Simulation summary

compound & space group & system & theory & remark & result \\
\hline
AlN & - & Mg$_\text{Al}$-Be$_\text{Al}$ pair, charge 0, C1 symmetry, atom: the defect's Be, with 3 N as neighbours & PBEsol at r2SCAN's lattice & - & largest wavenumber from the one-atom partial Hessian (rest of the lattice frozen) 608 cm⁻¹ \\
GaAs & - & O$_\text{As}$-As$_\text{Ga}$ pair, charge -1, Cs symmetry, atom: the defect's O, with 2 Ga as neighbours & r2SCAN meta-GGA & may depend on the cell's size and k-points & largest wavenumber from the one-atom partial Hessian (rest of the lattice frozen) 593 cm⁻¹; Einstein-oscillator wavenumber ν̃_E for one atom vibrating along its second-stiffest axis in an otherwise rigid lattice 303 cm⁻¹; single-atom vibrational frequency in the softest direction with all other atoms frozen 202 cm⁻¹ \\
4H-SiC & - & Cl$_\text{C}$-B$_\text{Si}$ pair, 4H polytype, charge +2, Cs symmetry, atom: the defect's B, with 3 C as neighbours & RPBE at r2SCAN's lattice & - & largest wavenumber from the one-atom partial Hessian (rest of the lattice frozen) 753 cm⁻¹ \\
GaN & - & N$_\text{i}$-S$_\text{N}$ pair, charge 0, Cs symmetry, atom: the defect's S, with 1 N and 3 Ga as neighbours & r2SCAN meta-GGA & - & largest wavenumber from the one-atom partial Hessian (rest of the lattice frozen) 571 cm⁻¹; Einstein-oscillator wavenumber ν̃_E for one atom vibrating along its second-stiffest axis in an otherwise rigid lattice 498 cm⁻¹; single-atom vibrational frequency in the softest direction with all other atoms frozen 146 cm⁻¹ \\
Si & - & O$_\text{i}$-S$_\text{Si}$ pair, charge +1, C1 symmetry, atom: the defect's O, with 2 Si as neighbours & r2SCAN meta-GGA & - & largest wavenumber from the one-atom partial Hessian (rest of the lattice frozen) 988 cm⁻¹; Einstein-oscillator wavenumber ν̃_E for one atom vibrating along its second-stiffest axis in an otherwise rigid lattice 289 cm⁻¹; single-atom vibrational frequency in the softest direction with all other atoms frozen 171 cm⁻¹ \\
α-quartz SiO2 & P3221 & C on O's site next to interstitial K, charge +2, C1 symmetry, atom: the defect's C, with 1 O, 2 Si and 1 K as neighbours & r2SCAN meta-GGA & - & largest wavenumber from the one-atom partial Hessian (rest of the lattice frozen) 843 cm⁻¹; Einstein-oscillator wavenumber ν̃_E for one atom vibrating along its second-stiffest axis in an otherwise rigid lattice 681 cm⁻¹; single-atom vibrational frequency in the softest direction with all other atoms frozen 401 cm⁻¹ \\
diamond (C) & - & H$_\text{i}$-C$_\text{i}$ pair, charge +1, Cs symmetry, atom: the defect's H, with 1 C as neighbours & r2SCAN meta-GGA & - & largest wavenumber from the one-atom partial Hessian (rest of the lattice frozen) 3685 cm⁻¹; Einstein-oscillator wavenumber ν̃_E for one atom vibrating along its second-stiffest axis in an otherwise rigid lattice 1806 cm⁻¹; single-atom vibrational frequency in the softest direction with all other atoms frozen 1686 cm⁻¹ \\
monoclinic Ga$_{2}$O$_{3}$ & - & N$_\text{O}$-Li$_\text{Ga}$ pair, charge 0, at a 6-fold site of Ga and a 3-fold site of O, C1 symmetry, atom: the defect's N, with 1 O and 2 Ga as neighbours & r2SCAN meta-GGA & - & largest wavenumber from the one-atom partial Hessian (rest of the lattice frozen) 826 cm⁻¹; Einstein-oscillator wavenumber ν̃_E for one atom vibrating along its second-stiffest axis in an otherwise rigid lattice 655 cm⁻¹; single-atom vibrational frequency in the softest direction with all other atoms frozen 358 cm⁻¹ \\
HfSiO4 & I41/amd & B on Si's site next to interstitial H, charge 0, C1 symmetry, atom: the defect's H, with 1 O and 1 Hf as neighbours & r2SCAN meta-GGA & - & largest wavenumber from the one-atom partial Hessian (rest of the lattice frozen) 3540 cm⁻¹; Einstein-oscillator wavenumber ν̃_E for one atom vibrating along its second-stiffest axis in an otherwise rigid lattice 975 cm⁻¹; single-atom vibrational frequency in the softest direction with all other atoms frozen 587 cm⁻¹ \\
β-Si$_{3}$N$_{4}$ & - & Va$_\text{N}$-Si$_\text{N}$ pair, charge +2, C1 symmetry, atom: the defect's Si, with 1 N and 3 Si as neighbours & HSE06 at r2SCAN's lattice & - & largest wavenumber from the one-atom partial Hessian (rest of the lattice frozen) 550 cm⁻¹ \\
monoclinic HfO$_{2}$ & - & O$_\text{i}$ center, charge 0, at a 3-fold site of O, C1 symmetry, atom: the defect's O, with 1 O and 3 Hf as neighbours & r2SCAN meta-GGA & - & largest wavenumber from the one-atom partial Hessian (rest of the lattice frozen) 678 cm⁻¹; Einstein-oscillator wavenumber ν̃_E for one atom vibrating along its second-stiffest axis in an otherwise rigid lattice 419 cm⁻¹; single-atom vibrational frequency in the softest direction with all other atoms frozen 285 cm⁻¹ \\
α-Al2O3 & R-3c & C on O's site next to Si on Al's site, charge -3, C1 symmetry, atom: the defect's C, with 1 Si and 3 Al as neighbours & r2SCAN meta-GGA & - & largest wavenumber from the one-atom partial Hessian (rest of the lattice frozen) 1011 cm⁻¹; Einstein-oscillator wavenumber ν̃_E for one atom vibrating along its second-stiffest axis in an otherwise rigid lattice 873 cm⁻¹; single-atom vibrational frequency in the softest direction with all other atoms frozen 643 cm⁻¹ \\
anatase (TiO$_{2}$) & - & H$_\text{i}$-F$_\text{O}$ pair, charge +2, C1 but nearly Cs symmetry, atom: the defect's H, with 1 O as neighbours & r2SCAN meta-GGA & the defect's name may not fit its relaxed structure & largest wavenumber from the one-atom partial Hessian (rest of the lattice frozen) 3471 cm⁻¹; Einstein-oscillator wavenumber ν̃_E for one atom vibrating along its second-stiffest axis in an otherwise rigid lattice 901 cm⁻¹; single-atom vibrational frequency in the softest direction with all other atoms frozen 739 cm⁻¹ \\
cubic BN & - & Va$_\text{B}$-O$_\text{N}$ pair, charge -2, C3v symmetry, atom: the defect's O, with 3 B as neighbours & HSE06 at r2SCAN's lattice & - & largest wavenumber from the one-atom partial Hessian (rest of the lattice frozen) 751 cm⁻¹ \\
2H-MoS2 & P63/mmc & Cl on S's site next to interstitial H, 2H polytype, at the measured lattice, charge 0, Cs symmetry, atom: the defect's H, with 1 Mo and 1 Cl as neighbours & r2SCAN meta-GGA & - & largest wavenumber from the one-atom partial Hessian (rest of the lattice frozen) 2124 cm⁻¹; Einstein-oscillator wavenumber ν̃_E for one atom vibrating along its second-stiffest axis in an otherwise rigid lattice 721 cm⁻¹; single-atom vibrational frequency in the softest direction with all other atoms frozen 613 cm⁻¹ \\
HfZrO4 & Pc & C on O's site next to interstitial H, polar orthorhombic phase, Hf and Zr in alternate (001) planes, charge +3, at a 3-fold site of O, C1 symmetry, atom: the defect's H, with 1 C, 1 Zr and 1 Hf as neighbours & r2SCAN meta-GGA & the structure may be metastable in r2SCAN & largest wavenumber from the one-atom partial Hessian (rest of the lattice frozen) 2913 cm⁻¹; Einstein-oscillator wavenumber ν̃_E for one atom vibrating along its second-stiffest axis in an otherwise rigid lattice 1338 cm⁻¹; single-atom vibrational frequency in the softest direction with all other atoms frozen 1066 cm⁻¹ \\
zincblende Si$_{0.5}$Ge$_{0.5}$ & F$\bar{4}$3m, No. 216 & N$_\text{Si}$ center, an ordered alloy, charge 0, Td symmetry, atom: the defect's N, with 4 Ge as neighbours & r2SCAN meta-GGA & the cell may be too small; may depend on the cell's size and k-points & largest wavenumber from the one-atom partial Hessian (rest of the lattice frozen) 356 cm⁻¹; Einstein-oscillator wavenumber ν̃_E for one atom vibrating along its second-stiffest axis in an otherwise rigid lattice 356 cm⁻¹; single-atom vibrational frequency in the softest direction with all other atoms frozen 356 cm⁻¹ \\
c-In$_{2}$O$_{3}$ & - & C$_\text{O}$-C$_\text{O}$ pair, charge +2, C2 symmetry, atom: the other of the defect's two C, with 1 C and 2 In as neighbours & r2SCAN meta-GGA & - & largest wavenumber from the one-atom partial Hessian (rest of the lattice frozen) 1337 cm⁻¹; Einstein-oscillator wavenumber ν̃_E for one atom vibrating along its second-stiffest axis in an otherwise rigid lattice 451 cm⁻¹; single-atom vibrational frequency in the softest direction with all other atoms frozen 217 cm⁻¹ \\
ZnGaInO$_{4}$ & P2/m, No. 10 & N$_\text{O}$-N$_\text{O}$ pair, Ga and Zn ordered in rows, charge +3, C1 symmetry, atom: one of the defect's two N, with 1 N and 1 In as neighbours & r2SCAN meta-GGA & further local modes may be missing & largest wavenumber from the one-atom partial Hessian (rest of the lattice frozen) 1355 cm⁻¹; Einstein-oscillator wavenumber ν̃_E for one atom vibrating along its second-stiffest axis in an otherwise rigid lattice 367 cm⁻¹; single-atom vibrational frequency in the softest direction with all other atoms frozen 252 cm⁻¹ \\
baddeleyite (ZrO$_{2}$) & - & N$_\text{i}$ center, charge +3, C1 symmetry, atom: the defect's N, with 2 O and 2 Zr as neighbours & r2SCAN meta-GGA & - & largest wavenumber from the one-atom partial Hessian (rest of the lattice frozen) 1028 cm⁻¹; Einstein-oscillator wavenumber ν̃_E for one atom vibrating along its second-stiffest axis in an otherwise rigid lattice 981 cm⁻¹; single-atom vibrational frequency in the softest direction with all other atoms frozen 453 cm⁻¹ \\
Ge & - & C$_\text{Ge}$ center, at the measured lattice, charge 0, Td symmetry, atom: the defect's C, with 4 Ge as neighbours & r2SCAN meta-GGA & - & largest wavenumber from the one-atom partial Hessian (rest of the lattice frozen) 494 cm⁻¹; Einstein-oscillator wavenumber ν̃_E for one atom vibrating along its second-stiffest axis in an otherwise rigid lattice 494 cm⁻¹; single-atom vibrational frequency in the softest direction with all other atoms frozen 494 cm⁻¹ \\